PET-OMAD-S (machine-learned potential) predicts that BeMgSi<sub>2</sub>As<sub>4</sub> (I-42m, #121) has a formation enthalpy of -0.18 eV per atom.
r²SCAN+SOC predicts that GaSb<sub>3</sub>SeTe<sub>5</sub> (Pm, #6) has a calculated VBM–CBM gap of 0.00 eV.
GGA-PBEsol predicts that K<sub>5</sub>AgO<sub>2</sub>S (P4/mmm, #123) has a Hill shear modulus of 12.18 GPa, an isotropic Young's modulus in the Voigt–Reuss–Hill (VRH) scheme of 31.76 GPa, a second-order elastic constant C<sub>11</sub> of 50.16 GPa, a second-order elastic constant C<sub>12</sub> of 7.67 GPa and a second-order elastic constant C<sub>13</sub> of 15.72 GPa.
DFT-LDA gives Rh<sub>2</sub>In<sub>3</sub> (P-3m1, #164) an average DOS within approximately ±0.2 eV of the Fermi level of 0.628 states/eV per atom.
r²SCAN predicts that half-Heusler TiIrSb (F-43m) (+2.4% uniaxial strain along [110]) has an atomic volume of 19.5 Å³ per atom.
HSE predicts that Cs<sub>2</sub>GeCl<sub>2</sub>I<sub>2</sub> (I4/mmm, #139) has a calculated VBM–CBM gap of 2.29 eV.
r²SCAN+D3(BJ) gives HfRuI<sub>6</sub> (P-31m, #162) (biaxially strained by +1.5% in the (0001) plane) a calculated VBM–CBM gap of 1.49 eV.
r²SCAN predicts that In<sub>4</sub>AlSb<sub>5</sub> (I-4, #82) has a calculated VBM–CBM gap of 0.42 eV.
r²SCAN+rVV10 predicts that PdPt<sub>2</sub>Se<sub>6</sub> (R-3, #148) has a calculated density of 8.715 g/cm³, a mean nearest-neighbour (NN) spacing of 2.515 Å, an a-axis lattice constant of 6.483 Å, a c of 15.24 Å, an average distance from Pd to its 6 nearest neighbors of 2.524 Å and an average distance from Pt to its 6 nearest neighbors of 2.515 Å.
r²SCAN+SOC gives HfPdAgAl (F-43m, #216) a calculated VBM–CBM gap of 0.00 eV.
GFN1-xTB (tight binding) predicts that PbGe<sub>8</sub>Si<sub>3</sub> (P3m1, #156) (+2.25% shear, axes [1-100] and [11-20]) has an E<sub>strain</sub> of 0.890 meV atom⁻¹ and a τ of 0.594 GPa.
r²SCAN gives alpha-Ti ((10-10) in-plane biaxial strain of +2.4%, no out-of-plane cell relaxation) an average DOS within approximately ±0.2 eV of the Fermi level of 1.008 states/eV per atom, a mean carrier speed at the Fermi energy of 2.932 10⁵ m/s and an average in-plane stress (tensile positive) of 5.885 GPa.
HSE predicts that Bi7SbO12 (P1) has a calculated VBM–CBM gap of 3.14 eV.
HSE gives SrZrN<sub>2</sub> (R-3m, #166) a calculated VBM–CBM gap of 1.14 eV.
r²SCAN gives Li<sub>2</sub>TlGaTe<sub>4</sub> (I-4, #82) (uniaxial strain ε = +2% along [001]) an E<sub>strain</sub> of 0.842 meV atom⁻¹ and an applied uniaxial stress (σ > 0 for tension) of 0.432 GPa.
rVV10 predicts that CdGe<sub>2</sub>I<sub>6</sub> (C2/m, #12) has an average electron effective mass of 0.36 mₑ.
r²SCAN gives Ti<sub>6</sub>O (P-31m, #162) (biaxially strained by -1% in the (11-20) plane) (remark: without LO-TO splitting) a highest optical phonon frequency at Γ of 516 cm^-1.
PET-MAD-S 1.6 (machine-learned potential) gives ZrTi5Ga2N2 (Amm2) (remark: without LO-TO splitting) a highest optical phonon frequency at Γ of 555 cm^-1.
HSE predicts that MgTi2Au3 (P4/mmm) has a formation enthalpy of -0.46 eV per atom.
r²SCAN gives Ba<sub>3</sub>Zr<sub>2</sub>PbO<sub>9</sub> (P-3m1, #164) an atomic volume of 15.1 Å³ per atom.
HSE gives La2NiGaC (P4/mmm) (remark: doubtful: a missing or small moment may come from starting with too little spin, or none) an average DOS within approximately ±0.2 eV of the Fermi level of 0.641 states/eV per atom.
PBEsol+D3(BJ) predicts that Bi<sub>4</sub>Te<sub>4</sub>I<sub>3</sub>Cl (Cm, #8) has an average electron effective mass of 0.25 mₑ.
r²SCAN gives Cu3PSe4 (P-43m) (-0.5% biaxial strain in the (001) plane) a calculated density of 5.461 g/cm³, a mean nearest-neighbour (NN) spacing of 2.344 Å, a d<sub>min</sub>(Cu–first shell) of 2.381 Å, a maximum first-shell Cu–neighbour separation r<sub>max</sub> of 2.384 Å and a relative change in the (001) interplanar spacing of 0.638 %.
N12 predicts that BeO<sub>2</sub> (Pa-3, #205) has an atomic volume of 6.4 Å³ per atom.
r²SCAN gives NbRh<sub>3</sub>Al<sub>2</sub> (P4/mmm, #123) (lattice fixed to that of NbRh<sub>3</sub>Ga<sub>2</sub>) a lowest zone-centre optic mode frequency (negative when imaginary) of 109.7 cm^-1.
DFT-LDA gives Pd2CuGa (P4/mmm) a formation enthalpy of -0.48 eV per atom.
DFT-LDA gives cubic RuTe<sub>2</sub> (under 3 GPa) a Hill-averaged Poisson ratio of 0.264, an isotropic aggregate V<sub>P</sub> of 5.336 km s⁻¹, a transverse sound velocity v<sub>t</sub> of the polycrystalline aggregate of 3.022 km s⁻¹ and a Debye temperature from elastic constants of 363.3 K.
GGA-PBEsol predicts that Sn<sub>5</sub>S<sub>4</sub>Te (R-3m, #166) has a bulk modulus of 58 GPa.
r²SCAN+rVV10 gives NiWTe (P3m1, #156) an atomic volume of 16.9 Å³ per atom.
MACE-MPA-0 (machine-learned potential) gives LaBiRuAlO<sub>6</sub> (R3, #146) (remark: without LO-TO splitting) a highest optical phonon frequency at Γ of 581 cm^-1.
HSE predicts that PtPd<sub>2</sub>In (P4/mmm, #123) has a lowest zone-centre optic mode frequency (negative when imaginary) of 108.8 cm^-1.
GGA-PBEsol gives SrRhF<sub>6</sub> (R-3, #148) a bulk modulus of 4 GPa.